Task: estimate the SOGGA result for monoclinic RbK3Ga4H4 (space group #6).
Answer: ΔH$_{mix}$ relative to KGaH (R$\bar{3}$m) and RbGaH (R$\bar{3}$m) 1.405 meV per atom

Task: estimate the HSE06 result for rubidium potassium gallium hydride (RbKGa$_{2}$H$_{2}$) (space group Cm) (remark: doubtful: it includes the strain energy of another functional's geometry).
Answer: ΔH$_{mix}$ relative to KGaH (R$\bar{3}$m) and RbGaH (R$\bar{3}$m) 2.015 meV per atom

Q: What does SOGGA give for rubidium potassium gallium hydride (Rb$_{3}$KGa$_{4}$H$_{4}$) (space group Pm)?
A: The ΔH$_{mix}$ relative to KGaH (R$\bar{3}$m) and RbGaH (R$\bar{3}$m) is 0.925 meV per atom.